Simulation summary

a bilayer of HfSSe (S-Hf-Se from the bottom) on HfSSe (Se-Hf-S from the bottom) with its upper layer shifted 1/6 of the cell's long diagonal from AcB BcA stacking (sites lettered from the bottom, anions in capitals, AcB CaB is at 1/3) was studied in r2SCAN+rVV10 (remark: not checked against measurements), where its energy relative to AcB CaB stacking equals 38.30 meV per unit cell, its perpendicular distance between facing atomic planes of neighbouring layers equals 3.374 Å and its electrostatic potential step Δφ across the slab (vacuum above minus below) equals -5.0 mV.